At the MACE-MPA-0 (machine-learned potential) level, LaBaAsSe (R3m, #160) shows an elastic constant C44 of 36.88 GPa, a Poisson's ratio (Hill average) of 0.247, a longitudinal speed of sound in a polycrystal of 4.067 km/s, a transverse speed of sound in a polycrystal of 2.357 km/s and an elastic Debye temperature of 242.0 K. At the PET-OMAD-S (machine-learned potential) level, LaSnSe (I4/mmm) shows an elastic constant C44 of 19.07 GPa, a Poisson's ratio (Hill average) of 0.281, a longitudinal speed of sound in a polycrystal of 3.667 km/s, a transverse speed of sound in a polycrystal of 2.023 km/s and an elastic Debye temperature of 221.8 K. According to Stillinger-Weber (force field), ZnHg2Cd2S5 (I-4m2, #119) has an elastic constant C44 of 24.34 GPa, a Poisson's ratio (Hill average) of 0.326, a longitudinal speed of sound in a polycrystal of 4.201 km/s, a transverse speed of sound in a polycrystal of 2.135 km/s and an elastic Debye temperature of 247.6 K. According to MACE-MPA-0+D3(BJ) (machine-learned potential), CuCs5Sb2 (R-3m, #166) has an elastic constant C44 of 2.99 GPa, a Poisson's ratio (Hill average) of 0.343, a longitudinal speed of sound in a polycrystal of 2.161 km/s, a transverse speed of sound in a polycrystal of 1.058 km/s and an elastic Debye temperature of 101.1 K. According to EAM (force field), Ta8W (I4/mmm) has an elastic constant C44 of 89.99 GPa, a Poisson's ratio (Hill average) of 0.337, a longitudinal speed of sound in a polycrystal of 4.202 km/s, a transverse speed of sound in a polycrystal of 2.082 km/s and an elastic Debye temperature of 266.9 K. At the PET-OMat-S (machine-learned potential) level, HfTi3Cr3N7 (R3m) shows an elastic constant C44 of 159.8 GPa and a Poisson's ratio (Hill average) of 0.230. At the PET-MAD-S 1.6 (machine-learned potential) level, ZnPt2ScSr (I-4m2, #119) shows an elastic constant C44 of 29.03 GPa, a Poisson's ratio (Hill average) of 0.342, a longitudinal speed of sound in a polycrystal of 3.627 km/s, a transverse speed of sound in a polycrystal of 1.775 km/s and an elastic Debye temperature of 214.6 K. According to PET-OMat-S (machine-learned potential), Bi3Zn2Mg2K (R-3m, #166) has an elastic constant C44 of 8.37 GPa, a highest zone-centre vibration of the computed cell of 271.8 cm⁻¹, a Poisson's ratio (Hill average) of 0.272, a longitudinal speed of sound in a polycrystal of 2.658 km/s, a transverse speed of sound in a polycrystal of 1.486 km/s and an elastic Debye temperature of 156.1 K. According to PET-OMat-S (machine-learned potential), HfZrCN (I-4m2) has an elastic constant C44 of 149.5 GPa, a Poisson's ratio (Hill average) of 0.217, a longitudinal speed of sound in a polycrystal of 6.814 km/s, a transverse speed of sound in a polycrystal of 4.097 km/s and an elastic Debye temperature of 583.8 K. At the PET-OMat-S (machine-learned potential) level, Rh3CoNi12 (P4/mmm) shows an elastic constant C44 of 130.1 GPa and a Poisson's ratio (Hill average) of 0.300. At the PET-MAD-S 1.6 (machine-learned potential) level, Nb3C2 (P4/mbm, #127) shows an elastic constant C44 of 80.82 GPa, a Poisson's ratio (Hill average) of 0.329, a longitudinal speed of sound in a polycrystal of 6.478 km/s, a transverse speed of sound in a polycrystal of 3.274 km/s and an elastic Debye temperature of 475.1 K. At the PET-MAD-S 1.6 (machine-learned potential) level, Tc2RbCsF12 (R-3m, #166) shows an elastic constant C44 of 2.94 GPa, a highest zone-centre vibration of the computed cell of 646.0 cm⁻¹, a Poisson's ratio (Hill average) of 0.329, a longitudinal speed of sound in a polycrystal of 2.726 km/s, a transverse speed of sound in a polycrystal of 1.376 km/s and an elastic Debye temperature of 178.2 K. At the PET-OMat-S (machine-learned potential) level, Ti4TaC5 (I4/m, #87) shows an elastic constant C44 of 163.0 GPa, a Poisson's ratio (Hill average) of 0.224, a longitudinal speed of sound in a polycrystal of 8.516 km/s, a transverse speed of sound in a polycrystal of 5.080 km/s and an elastic Debye temperature of 766.5 K. According to PET-OMat-S (machine-learned potential), FeTaZr2 (P4mm, #99) has an elastic constant C44 of 31.26 GPa, a Poisson's ratio (Hill average) of 0.372, a longitudinal speed of sound in a polycrystal of 4.095 km/s, a transverse speed of sound in a polycrystal of 1.851 km/s and an elastic Debye temperature of 234.7 K. At the hybrid DFT (HSE06) level, Ta2RuNiSn2 (I-42d) shows an elastic constant C44 of 84.09 GPa, a Poisson's ratio (Hill average) of 0.294, a longitudinal speed of sound in a polycrystal of 5.050 km/s, a transverse speed of sound in a polycrystal of 2.726 km/s and an elastic Debye temperature of 342.7 K. According to PET-OMat-S (machine-learned potential), BiSnIn2Au2 (R3m, #160) has an elastic constant C44 of 8.30 GPa, a Poisson's ratio (Hill average) of 0.429, a longitudinal speed of sound in a polycrystal of 2.643 km/s, a transverse speed of sound in a polycrystal of 0.931 km/s and an elastic Debye temperature of 105.6 K.